{"compound": "ZnCsSb2", "space_group": "P21/c", "method": "HSE", "theoretical minimum direct energy gap [eV]": 0.70}
{"compound": "gamma-Na2BeF4", "space_group": "Pnma", "method": "HSE", "theoretical minimum direct energy gap [eV]": 9.23}